First-principles data

Task: estimate the revPBE result for an atomically thin sheet of ordered Mo0.25W0.75Te2 (remark: doubtful: it includes the strain energy of another functional's geometry).
Answer: mixing energy relative to isostructural MoTe2 and WTe2 sheets -0.344 meV atom⁻¹

Task: estimate the MACE-MPA-0 (machine-learned potential) result for an atomically thin sheet of ordered Mo0.5W0.5Te2.
Answer: mixing energy relative to isostructural MoTe2 and WTe2 sheets 4.168 meV atom⁻¹

Q: What does Stillinger-Weber (force field) give for an atomically thin sheet of MoW2Te6 (remark: doubtful: the cell and its end members may not have kept one structure)?
A: The mixing energy relative to isostructural MoTe2 and WTe2 sheets is 0.001 meV atom⁻¹.